Task: estimate the HSE06 on r²SCAN+rVV10 geometries result for antipolar o-Hf0.5Zr0.5O2 (Pbca) with 12.5% Gd cation substitution compensated by 3.12% vacancies on the O sublattice (Hf14Zr14Gd4O62 SQS supercell, one configuration, matched to the polar phase's (001) plane at +2% biaxial strain, own lowest-energy orientation) (remark: not checked against measurements; 4f levels left out).
Answer: highest filled level relative to the polar Pca21 film's (aligned at the anions) -0.05 eV and lowest empty level relative to the polar Pca21 film's (aligned at the anions) 0.06 eV

Task: estimate the HSE06 on r²SCAN+rVV10 geometries result for monoclinic (P21/c) HfO2 with La on 6.25% of the cation sites and Nb on 6.25% of the cation sites (clamped to the polar phase's (001) plane at -2% biaxial strain, in its own lowest orientation, one quasi-random Hf28La2Nb2O64 cell) (remark: not checked against measurements).
Answer: highest filled level relative to the polar Pca21 film's (aligned at the anions) -0.03 eV and lowest empty level relative to the polar Pca21 film's (aligned at the anions) -0.07 eV

Task: estimate the HSE06 on r²SCAN+rVV10 geometries result for tetragonal (P42/nmc) ZrO2 with Be on 3.12% of the cation sites and compensating vacancies on 1.56% of the O sites (clamped to the polar phase's (111) plane at +2% biaxial strain, in its own lowest orientation, one quasi-random Zr31BeO63 cell) (remark: not checked against measurements; the tetragonal cell is distorted, and is tetragonal only on average).
Answer: highest filled level relative to the polar Pca21 film's (aligned at the anions) -0.13 eV and lowest empty level relative to the polar Pca21 film's (aligned at the anions) 0.13 eV

Task: estimate the HSE06 on r²SCAN+rVV10 geometries result for Sc-substituted polar orthorhombic HfO2 with Sc on 12.5% of cation sites and 3.12% of the O sites vacant to compensate it (Hf28Sc4O62 SQS supercell, one configuration, matched to the polar phase's (001) plane at 0% biaxial strain, own lowest-energy orientation) (remark: not checked against measurements).
Answer: highest filled level relative to the polar Pca21 film's (aligned at the anions) 0.00 eV and lowest empty level relative to the polar Pca21 film's (aligned at the anions) 0.00 eV

Q: What does HSE06 on r²SCAN+rVV10 geometries give for tetragonal P42/nmc Hf0.5Zr0.5O2 with La substituting 12.5% of the cation sites and charge-compensating vacancies on 3.12% of the O sites (Hf14Zr14La4O62 SQS supercell, one configuration, matched to the polar phase's (111) plane at +2% biaxial strain, own lowest-energy orientation) (remark: not checked against measurements; the polar phase is strongly distorted; the tetragonal cell is distorted, and is tetragonal only on average)?
A: The highest filled level relative to the polar Pca21 film's (aligned at the anions) is -0.04 eV and the lowest empty level relative to the polar Pca21 film's (aligned at the anions) is 0.06 eV.

Q: What does HSE06 on r²SCAN+rVV10 geometries give for O-deficient t-Hf0.5Zr0.5O2 (P42/nmc) with 3.12% of O sites vacant and uncompensated (Hf16Zr16O62 SQS supercell, one configuration, matched to the polar phase's (001) plane at -2% biaxial strain, own lowest-energy orientation) (remark: not checked against measurements)?
A: The highest filled level relative to the polar Pca21 film's (aligned at the anions) is 0.50 eV and the lowest empty level relative to the polar Pca21 film's (aligned at the anions) is 0.01 eV.

Task: estimate the HSE06 on r²SCAN+rVV10 geometries result for HfO2 in the orthorhombic Pbcn structure with 6.25% Sc on the cation sublattice and 1.56% charge-compensating vacancies on the O sublattice (Hf30Sc2O63 SQS supercell, one configuration, matched to the polar phase's (001) plane at -2% biaxial strain, own lowest-energy orientation) (remark: not checked against measurements).
Answer: highest filled level relative to the polar Pca21 film's (aligned at the anions) -0.45 eV and lowest empty level relative to the polar Pca21 film's (aligned at the anions) -0.07 eV

Q: What does HSE06 on r²SCAN+rVV10 geometries give for antipolar orthorhombic (Pbca) Hf0.5Zr0.5O2 with Ba on 6.25% of the cation sites and compensating vacancies on 3.12% of the O sites (clamped to the polar phase's (001) plane at 0% biaxial strain, in its own lowest orientation, one quasi-random Hf15Zr15Ba2O62 cell) (remark: not checked against measurements)?
A: The highest filled level relative to the polar Pca21 film's (aligned at the anions) is -0.12 eV and the lowest empty level relative to the polar Pca21 film's (aligned at the anions) is 0.06 eV.